Calculated properties

| Compound | Space group | Case | Method | Remark | ΔE_f [eV atom⁻¹] |
|---|---|---|---|---|---|
| Hf2ZrScNb4 | Cm | - | r²SCAN | - | 0.11 |
| SrAgZn | P-62m | - | r²SCAN | - | -0.19 |
| LaPt3B | P4mm | - | r²SCAN | - | -0.98 |
| As3Al5N7P | P3m1 | - | PET-OMAD-S (machine-learned potential) | - | -0.54 |
| C10H2Cl2O2S2 | C2/c | - | SevenNet-0+D3(BJ) (machine-learned potential) | doubtful: it relaxed to a cell whose proportions differ from the given one's by over 8% | -0.15 |
| Sn2WMoS8 | P3m1 | - | MACE-MPA-0+D3(BJ) (machine-learned potential) | - | -0.52 |
| Cs2Li2HfS4 | C222 | - | GGA-PBEsol | - | -1.45 |
| Hf2TaVS8 | P3m1 | - | rVV10 | - | -1.33 |
| Ti5Ru6Al | Immm | - | optB88-vdW | doubtful: it includes the strain energy of another functional's geometry | -0.78 |
| Hg2Ge2PAs3 | C2 | C2 ordered phase, 42% dissimilar pairs | GGA-PBEsol | - | 0.04 |
| Pb4CdS3Se2 | R3m | - | PET-MAD-S 1.6 (machine-learned potential) | - | -0.69 |
| Sr6ZnGa | Cmmm | - | SevenNet-l3i5 (machine-learned potential) | - | -0.13 |
| Zn6NSbBi2 | Fm-3m | - | r²SCAN | - | 0.32 |
| Pb2Bi2S3Po2 | P-3m1 | - | LDA | - | -0.40 |
| ZrTeSe | P1 | P1 ordered phase, 58% dissimilar pairs | BLYP | doubtful: it includes the strain energy of another functional's geometry | -0.90 |
| Fe3Ir2PdNi6 | Pmm2 | - | HSE | doubtful | -0.24 |